crystal & case & functional & remark & initial-state In 1s binding energy relative to the average for indium in the defect-free film [eV] & initial-state In 1s core-level binding energy shift relative to the same atom in the defect-free structure [eV] \\
\hline
amorphous oxide with a metal composition of In:Ga:Zn = 4:1:1 & In atom (bonded to 5 O; 3.48 Å from the defect) at an O vacancy holding one H (charge +1; as H on metal; the missing O was bonded to 4 In; nearest metals In at 2.0 Å, In at 2.3 Å, In at 2.6 Å, In at 2.6 Å and In at 3.5 Å) & r2SCAN meta-GGA & not checked against measurements; a learned potential made the glass; without the cell's charged background, about 0.2 eV higher per unit of positive charge; with the core hole its sign may differ & 0.47 & 0.09 \\
amorphous InGaZnO4 with a low mass density of 5.24 g cm⁻³ & In atom (bonded to 5 O; to 4 O without the defect; 2.75 Å from the defect) at interstitial H (charge -1; as a hydroxyl; nearest metals Zn at 2.7 Å, In at 2.8 Å, Ga at 2.8 Å, In at 3.0 Å and Zn at 3.1 Å) & r2SCAN meta-GGA & not checked against measurements; a learned potential made the glass; metals trap two of the electrons, and in HSE06 such forms are almost never as stable as charge +1; includes a lasting rearrangement of the glass; without the cell's charged background, about 0.2 eV higher per unit of positive charge; with the core hole its sign may differ & 0.02 & -0.43 \\
amorphous oxide with a metal composition of In:Ga:Zn = 3:1:2 & In atom (bonded to 5 O; 2.97 Å from the defect) at interstitial H (charge -1; as H on metal; nearest metals Zn at 1.7 Å, Zn at 1.7 Å, In at 3.0 Å, In at 3.2 Å and Ga at 3.3 Å) & r2SCAN meta-GGA & not checked against measurements; a learned potential made the glass; the structure isn't a minimum in HSE06; usually not the lowest form at this charge; includes a lasting rearrangement of the glass; without the cell's charged background, about 0.2 eV higher per unit of positive charge; with the core hole its sign may differ & 0.14 & 0.00 \\
amorphous In-Ga-O with In:Ga = 3:1 & In atom (bonded to 5 O and 1 H; to 6 O without the defect; 2.44 Å from the defect) at an O vacancy holding one H (charge +1; as H on metal; the missing O was bonded to 4 In; nearest metals In at 2.0 Å, In at 2.4 Å, In at 2.5 Å, In at 2.6 Å and In at 3.2 Å) & r2SCAN meta-GGA & not checked against measurements; a learned potential made the glass; without the cell's charged background, about 0.2 eV higher per unit of positive charge; with the core hole its sign may differ & 0.09 & 0.30 \\
amorphous oxide with a metal composition of In:Ga:Zn = 3:1:1 & In atom (bonded to 6 O; to 5 O without the defect; 3.85 Å from the defect) at interstitial H (charge -1; as H on metal; nearest metals Zn at 1.7 Å, In at 1.9 Å, In at 3.0 Å, In at 3.3 Å and Ga at 3.4 Å) & r2SCAN meta-GGA & not checked against measurements; a learned potential made the glass; usually not the lowest form at this charge; without the cell's charged background, about 0.2 eV higher per unit of positive charge; with the core hole its sign may differ & -0.24 & -0.07 \\
amorphous In-Ga-Zn oxide (In:Ga:Zn = 5:1:6) & In atom (bonded to 5 O and 1 H; to 6 O without the defect; 2.00 Å from the defect) at interstitial H (charge -1; as H on metal; nearest metals In at 1.9 Å, In at 2.0 Å, In at 2.2 Å, Zn at 2.9 Å and In at 3.5 Å) & r2SCAN meta-GGA & not checked against measurements; a learned potential made the glass; usually not the lowest form at this charge; includes a lasting rearrangement of the glass; without the cell's charged background, about 0.2 eV higher per unit of positive charge; with the core hole its sign may differ & -0.02 & 0.27 \\
amorphous In-Zn oxide (In:Zn = 5:1) & In atom (bonded to 4 O and 1 H; to 5 O without the defect; 1.97 Å from the defect) at an O vacancy holding two H (charge +2; as one H on metal and a hydroxyl; the missing O was bonded to 3 In; nearest metals In at 2.1 Å, In at 2.1 Å, In at 2.3 Å, In at 3.4 Å and In at 3.6 Å) & r2SCAN meta-GGA & not checked against measurements; a learned potential made the glass; includes a lasting rearrangement of the glass; without the cell's charged background, about 0.2 eV higher per unit of positive charge; with the core hole its sign may differ & 0.59 & 0.57 \\
amorphous oxide with a metal composition of In:Ga:Zn = 2:2:1 & In atom (bonded to 6 O; 3.58 Å from the defect) at interstitial H (charge -1; as H on metal; nearest metals In at 1.8 Å, In at 2.1 Å, Ga at 3.3 Å, Zn at 3.4 Å and In at 3.6 Å) & r2SCAN meta-GGA & not checked against measurements; a learned potential made the glass; usually not the lowest form at this charge; without the cell's charged background, about 0.2 eV higher per unit of positive charge; with the core hole its sign may differ & 0.24 & -0.02 \\
amorphous oxide with a metal composition of In:Ga:Zn = 2:1:1 & In atom (bonded to 5 O and 1 H; to 6 O without the defect; 2.25 Å from the defect) at an O vacancy holding two H (charge 0; as two H on metals; the missing O was bonded to 3 In and 1 Zn; nearest metals In at 2.0 Å, In at 2.2 Å, In at 2.3 Å, Zn at 3.1 Å and Ga at 3.6 Å) & r2SCAN meta-GGA & not checked against measurements; a learned potential made the glass; with the core hole its sign may differ & 0.07 & 0.36 \\
amorphous In-Ga-O with In:Ga = 1:5 & In atom (bonded to 6 O; 3.87 Å from the defect) at an O vacancy holding one H (charge +1; as H on metal; the missing O was bonded to 1 In and 3 Ga; nearest metals Ga at 2.0 Å, In at 2.3 Å, Ga at 2.4 Å, Ga at 2.9 Å and In at 3.6 Å) & r2SCAN meta-GGA & not checked against measurements; a learned potential made the glass; without the cell's charged background, about 0.2 eV higher per unit of positive charge; with the core hole its sign may differ & 0.01 & 0.05 \\
non-crystalline In2O3 & In atom (bonded to 6 O; to 5 O without the defect; 3.86 Å from the defect) at interstitial H (charge -1; as a hydroxyl; nearest metals In at 2.4 Å, In at 2.5 Å, In at 2.6 Å, In at 2.8 Å and In at 3.1 Å) & r2SCAN meta-GGA & not checked against measurements; a learned potential made the glass; the structure isn't a minimum in HSE06; metals trap two of the electrons, and in HSE06 such forms are almost never as stable as charge +1; includes a lasting rearrangement of the glass; without the cell's charged background, about 0.2 eV higher per unit of positive charge; with the core hole its sign may differ & 0.15 & -0.04 \\
amorphous oxide with a metal composition of In:Ga:Zn = 4:2:3 & In atom (bonded to 6 O; 2.70 Å from the defect) at interstitial H (charge -1; as H on metal; nearest metals Ga at 1.6 Å, Zn at 2.0 Å, In at 2.7 Å, Zn at 3.0 Å and Zn at 3.3 Å) & r2SCAN meta-GGA & not checked against measurements; a learned potential made the glass; usually not the lowest form at this charge; without the cell's charged background, about 0.2 eV higher per unit of positive charge; with the core hole its sign may differ & -0.22 & 0.01 \\
amorphous In-Ga oxide (In:Ga = 1:1) & In atom (with a share of the trapped electrons; neighbours O at 2.08, 2.11 and 2.27 Å; nearest metal Ga at 2.65 Å; 1.47 Å from the defect) at an O vacancy holding one H (charge -1; as H on metal; the missing O was bonded to 1 In and 2 Ga; nearest metals In at 1.5 Å, Ga at 1.7 Å, Ga at 2.7 Å, Ga at 3.5 Å and In at 3.7 Å) & r2SCAN meta-GGA & not checked against measurements; a learned potential made the glass; metals trap two of the electrons, and in HSE06 such forms are almost never as stable as charge +1; without the cell's charged background, about 0.2 eV higher per unit of positive charge; with the core hole its sign may differ & 0.17 & 0.40 \\
amorphous oxide with a metal composition of In:Ga:Zn = 5:1:3 & In atom (bonded to 6 O; 3.46 Å from the defect) at interstitial H (charge -1; as H on metal; nearest metals Zn at 1.7 Å, In at 2.0 Å, In at 3.0 Å, Zn at 3.1 Å and In at 3.5 Å) & r2SCAN meta-GGA & not checked against measurements; a learned potential made the glass; usually not the lowest form at this charge; without the cell's charged background, about 0.2 eV higher per unit of positive charge; with the core hole its sign may differ & -0.57 & 0.03 \\
amorphous In-Zn-O with In:Zn = 1:3 & In atom (bonded to 6 O; 2.68 Å from the defect) at interstitial H (charge -1; as H on metal; nearest metals Zn at 1.6 Å, Zn at 1.7 Å, In at 2.7 Å, Zn at 2.7 Å and In at 2.8 Å) & r2SCAN meta-GGA & not checked against measurements; a learned potential made the glass; usually not the lowest form at this charge; without the cell's charged background, about 0.2 eV higher per unit of positive charge; with the core hole its sign may differ & 0.07 & 0.13 \\
amorphous In-Ga-Zn oxide (In:Ga:Zn = 10:1:1) & In atom (with a share of the trapped electrons; neighbours O at 2.14, 2.18, 2.39 and 2.49 Å; nearest metal In at 3.20 Å; 1.79 Å from the defect) at an O vacancy (charge 0; the missing O was bonded to 3 In; nearest metals In at 1.8 Å, In at 1.8 Å, In at 3.0 Å, In at 3.2 Å and In at 3.5 Å) & r2SCAN meta-GGA & not checked against measurements; a learned potential made the glass; with the core hole its sign may differ & 0.40 & 0.19 \\
amorphous oxide with a metal composition of In:Ga:Zn = 3:2:1 & In atom (bonded to 6 O; 3.69 Å from the defect) at an O vacancy holding two H (charge +2; as one H on metal and a hydroxyl; the missing O was bonded to 2 In and 1 Zn; nearest metals In at 1.9 Å, Zn at 2.3 Å, In at 2.6 Å, Ga at 2.9 Å and Ga at 3.3 Å) & r2SCAN meta-GGA & not checked against measurements; a learned potential made the glass; without the cell's charged background, about 0.2 eV higher per unit of positive charge; with the core hole its sign may differ & 0.20 & -0.05 \\
amorphous In-Zn-O with In:Zn = 2:1 & In atom (bonded to 6 O; 3.25 Å from the defect) at an O vacancy (charge +2; the missing O was bonded to 3 In; nearest metals In at 2.2 Å, In at 2.2 Å, In at 2.8 Å, In at 3.3 Å and In at 3.6 Å) & r2SCAN meta-GGA & not checked against measurements; a learned potential made the glass; includes a lasting rearrangement of the glass; without the cell's charged background, about 0.2 eV higher per unit of positive charge; with the core hole its sign may differ & 0.12 & 0.01 \\
amorphous In-Zn oxide (In:Zn = 1:1) & In atom (bonded to 5 O and 1 H; to 6 O without the defect; 2.01 Å from the defect) at an O vacancy holding two H (charge +2; as one H on metal and a hydroxyl; the missing O was bonded to 4 In; nearest metals In at 2.0 Å, In at 2.1 Å, In at 2.4 Å, In at 2.6 Å and In at 3.5 Å) & r2SCAN meta-GGA & not checked against measurements; a learned potential made the glass; without the cell's charged background, about 0.2 eV higher per unit of positive charge; with the core hole its sign may differ & 0.37 & 0.34 \\
amorphous oxide with a metal composition of In:Ga:Zn = 1:1:2 & In atom (bonded to 6 O; 3.62 Å from the defect) at interstitial H (charge -1; as H on metal; nearest metals Zn at 1.7 Å, Ga at 1.7 Å, Zn at 2.9 Å, Zn at 3.0 Å and In at 3.3 Å) & r2SCAN meta-GGA & not checked against measurements; a learned potential made the glass; usually not the lowest form at this charge; includes a lasting rearrangement of the glass; without the cell's charged background, about 0.2 eV higher per unit of positive charge; with the core hole its sign may differ & -0.14 & -0.20 \\
amorphous oxide with a metal composition of In:Ga:Zn = 1:1:4 & In atom (bonded to 6 O; 2.77 Å from the defect) at interstitial H (charge -1; as a hydroxyl; nearest metals Ga at 2.5 Å, Zn at 2.7 Å, In at 2.8 Å, Ga at 3.4 Å and Zn at 3.6 Å) & r2SCAN meta-GGA & not checked against measurements; a learned potential made the glass; metals trap two of the electrons, and in HSE06 such forms are almost never as stable as charge +1; includes a lasting rearrangement of the glass; without the cell's charged background, about 0.2 eV higher per unit of positive charge; with the core hole its sign may differ & 0.51 & 0.48 \\